DFT results

Crystal, Space group, System, Theory, Remark, Result
Pca2_1 Hf0.5Zr0.5O2 (001) slab in vacuum (6 cation layers), -, "polar axis c, Hf and Zr in alternate planes, with 1 × (O added as a peroxide) on each face per 26 Å² cell, faces named by its polarization as cut", one-shot HSE06 on r²SCAN+rVV10 orbitals and geometries, "not checked against measurements; the film left that phase as it relaxed, and what it became depends on the search", "surface excess energy per unit area relative to the parent crystal and gaseous O2 at 0 K, averaged over both sides 1.500 J m-2; energy with respect to the bulk monoclinic (P21/c) phase and isolated O2 at 0 K 479.4 meV per cation"
tetragonal (P42/nmc) ZrO2 with Cd on 9.38% of the cation sites and compensating vacancies on 4.69% of the O sites, -, "stress-free, one quasi-random Zr29Cd3O61 cell", r²SCAN+rVV10, "the tetragonal cell is distorted, and is tetragonal only on average", average Bader charge of Cd 1.35 e; average Bader charge of Zr 2.69 e; average Bader charge of O -1.35 e
gaseous ZnCp2, -, name: bis(cyclopentadienyl)zinc, ωB97X-D3(BJ), -, ZPE 4.548 eV
the reaction RuH(PF2)2(PF3)2* → RuH(PF2)2(PF3)* + PF3* on Ru(0001), -, -, harmonic transition-state theory on optB88-vdW//rev-vdW-DF2, "the same calculation in rev-vdW-DF2 missed its lab check on barriers; a bond is so stretched that an adsorbate may be little more than its pieces; the barrier may be far too high, as the path may not begin at the reactant's lowest pose; the path may not begin at the reactant's pose", "200 °C forward rate constant, log10(k/s⁻¹) 7.4; 300 °C forward rate constant, log10(k/s⁻¹) 8.2; 400 °C forward rate constant, log10(k/s⁻¹) 8.8"
Zr-alloyed SrTiO3 perovskite with 1 Zr on the Ti sublattice per 4 formula units, -, "(001)-oriented film fully strained on SrRuO3, P1 symmetry, pseudocubic axes a ≤ b", LDA, not checked against measurements; functionals give different space groups; for one orientation of the dopants, cell parameter a 3.864 Å; cell length b 3.864 Å; c-axis length 3.976 Å; V/Z 59.36 Å³; average bond angle at the anions bridging octahedra 167.7 deg
a shorted capacitor of polar (Pca21) Hf0.5Zr0.5O2 (001) between TaN(110) electrodes, -, "8 cation planes thick, ordered alloy, rock-salt TaN strained to fit the film, abrupt single-domain model, polarization counted from cubic fluorite, planes counted from the interface that the polarization points away from", r²SCAN+rVV10, not checked against measurements, "avg. cation Bader charge, cation plane no. 1 2.57 e; avg. cation Bader charge, cation plane no. 2 2.67 e; avg. cation Bader charge, cation plane no. 3 2.67 e; avg. cation Bader charge, cation plane no. 4 2.67 e; avg. cation Bader charge, cation plane no. 5 2.67 e; avg. cation Bader charge, cation plane no. 6 2.67 e"
bcc Mo symmetric tilt Σ9 (114)/[1-10] GB with Cl solute, -, solute concentration at the boundary of 1 atom/0.84 nm², r2SCAN, not checked against measurements, "solute segregation energy at the fracture surface, lowest-energy site of both surfaces, relative to a substitutional site in bulk Mo (negative means attraction to the surface) -6.61 eV"
θ-Al2O3, C2/m, "F on O's site next to interstitial H, in its lowest form at each charge", r2SCAN, the pair may not be bound; not checked against measurements, "P_min (q = +2, EF at VBM), lowest principal value of the elastic dipole tensor Pij (P > 0 for expansion) 0.2 eV; intermediate principal double-force moment of the defect (elastic dipole, positive = expansive), charge +2, Fermi level at the top of the valence band 8.2 eV; maximum eigenvalue of the elastic dipole tensor Pij for q = +2 and EF = E_VBM (positive = expansive) 8.6 eV"
"SrHfO3 (perovskite, 8 f.u.) with Ga-for-Hf substitution (×2) and O vacancy (×1)", -, "lowest arrangement found, stress-free, space group Amm2", r²SCAN+rVV10, not checked against measurements, effective co-ordination number of hafnium 6; Δr_max(Hf) from the ideal site 0.03 Å; mean bond distance around Ga 1.934 Å; minimum bond length around Ga 1.858 Å; effective co-ordination number of gallium 4.9; Δr_max(Ga) from the ideal site 0.17 Å
clean AlN(10-10) slab, -, "S atom (in SH; bonded to H, and to Al of the surface) of reacted H2S (split into SH (on Al) and H (on N)), coverage 1.08 × 10¹⁴ cm⁻²", PBEsol ΔSCF on r²SCAN+rVV10 geometries, not checked against measurements; other products may be lower, EB(S 2p3/2) − EB(S 2p3/2 of S bonded to 2 H in gas-phase H2S) -3.44 eV
Si, -, "Rh interstitial defect, total spin moment of 1 μB in the 0 charge state and 0 μB in the -1 charge state", r2SCAN, such values missed their lab check, full width at half maximum of the emission band at 0 K for hole capture at charge -1 0.08 eV
dissociative electron attachment to gas-phase YF3 yielding YF2⁻ + F, -, -, PBE0-D3(BJ)//ωB97X-D3(BJ), not checked against measurements, thermochemical threshold Eth(0 K) 5.42 eV
SiCl3CH3 adsorbed on Ni-terminated δ-Ni2Si(100) (axes b < a < c), -, -, r²SCAN+rVV10//rev-vdW-DF2, the same calculation in rev-vdW-DF2 missed its lab check on binding energies, Gibbs free energy change on adsorption (harmonic) at 200 °C and 10 Pa 0.01 eV; Gibbs free energy change on adsorption (harmonic) at 300 °C and 10 Pa 0.26 eV; Gibbs free energy change on adsorption (harmonic) at 400 °C and 10 Pa 0.51 eV
"threefold-coordinated C atom with one dangling bond and three Si neighbours, near the interface between SiO2 and the polar (0001) and (000-1) faces of 4H-SiC (model no. 4)", -, "0.8 Å into the 4H-SiC from interface 2, the C face, (000-1), of 4H-SiC against SiO2, total charge 0, reaction: C• + H2 → C-H + H", HISS, one path at one site in one model; the products have a lower arrangement; the same calculation in HSE06 missed its lab check, EFS relative to neutral DB + H2(g) 0.54 eV
NbPtGe, No. 62, "r²SCAN geometry, b < a < c setting", PBEsol + Boltzmann transport with a constant mean free path, not checked against measurements, "relative resistivity change in a transverse magnetic field (orbital effect, averaged over three axes, B times mean free path of 100 T nm) 2.9 %; relative resistivity change in a transverse magnetic field (orbital effect, averaged over three axes, B times mean free path of 1000 T nm) 77 %; ordinary (orbital) longitudinal magnetoresistance averaged over three axes at a field–mean-free-path product of 100 T nm 1.8 %; ordinary (orbital) longitudinal magnetoresistance averaged over three axes at a field–mean-free-path product of 1000 T nm 37 %"
gas-phase reaction [GaMe2(NEtMe)]2 → 2 GaMe2(NEtMe), -, -, PBE0-D3(BJ), not checked against measurements, ΔH_diss(298 K) 182.1 kJ mol⁻¹; ΔS of reaction at T = 298 K and p = 1 bar 244 J/(mol K)
OH-terminated α-cristobalite SiO2(101) bearing 4.9 single Si–OH groups per square nanometer, -, "C atom (in C12H29HfN3; bonded to H, N and C) of the adsorbed product of the step O-Hf(NEt2)3* + H → O-Hf(NEt2)2(NEtCHMe)* + H2 (earlier: Hf(NEt2)4 binds at O-H and loses NEt2 as HNEt2), coverage 0.61 × 10¹⁴ cm⁻²", r²SCAN on r²SCAN+rVV10 geometries, the product may have lower forms, "initial-state Bader charge of C (no core hole) 0.32 e; net Bader charge of the core-ionized carbon atom, core-hole charge included -0.69 e; ground-state μ_spin(C) 0.31 μB; C local spin moment in the core-ionized state 0.22 μB; Bader electrons gained by the adsorbate upon core-hole creation (overestimates the charge transfer) 0.15"
gaseous SnH2(thf)⁺, -, "doublet, in loosely held pieces, cation of: dihydrido(tetrahydrofuran)tin", ωB97X-D3(BJ), -, ZPE 3.598 eV
gas-phase reaction SiF(CH3)3 → SiF(CH2)(CH3)2 + H, -, -, ωB97M-V//PBE0-D3(BJ), not checked against measurements, 298 K enthalpy of reaction 426.9 kJ mol⁻¹
Pd3TlH, No. 221, geometry optimized at the r²SCAN level, PBEsol + Boltzmann transport with a constant mean free path, the same calculation in r2SCAN missed its lab check; the mean Hall coefficient's sign depends on the scattering that is assumed, ordinary Hall coefficient R0 in the weak-field limit at 295 K (negative for electron-like carriers) 2.56 ×10⁻¹⁰ m³/C
gas-phase dissociation VO(OiPr)⁻ → V(OiPr) + O⁻, -, -, ωB97M-V//ωB97X-D3(BJ), "not checked against measurements; unsure, as CCSD(T) disagrees", dissociation energy (T = 0 K) 6.15 eV
two-atom system of uncharged Li and Br in free space, -, "lowest state found, referenced to the free atoms", scalar-relativistic CCSD(T), not checked against measurements, pair interaction energy at an interatomic distance of 0.45 Å 350.9 eV; pair interaction energy at an interatomic distance of 0.5 Å 262.6 eV; pair interaction energy at an interatomic distance of 0.6 Å 150.6 eV; pair interaction energy at an interatomic distance of 0.7 Å 91.05 eV; pair interaction energy at an interatomic distance of 0.8 Å 58.40 eV; pair interaction energy at an interatomic distance of 0.9 Å 39.34 eV
a-Si3N4 with an areal density of 4.3 per nm² for NH2 and 4.3 per nm² for NH, -, "reaction [C6H3N3]H* + RuO4 → [C6H3N3]ORuO2(OH)* at a full inhibitor layer of benzotriazole (bound by benzotriazole + NH2* → C6H4N3* + NH3; 3.4 per nm²), less one molecule per cell,, 1.16 nm² surface unit cell", rev-vdW-DF2//r²SCAN+rVV10, not checked against measurements; its edge-sharing tetrahedra may be unusually reactive; one patch of a glass that a learned potential made; the slab has a lower form, transition-state energy referenced to the reactants at infinite separation 0.42 eV; activation barrier from the adsorbed state 0.99 eV; adsorbed-product state energy with respect to the isolated reactants -1.21 eV
rutile SnO2, P42/mnm, Cu on Sn's site, HSE06, -, "nearest-neighbor Cu-O distance (charge state -2) 2.03 Å; distance of the Cu atom from the lattice site, charge -2 0.00 Å"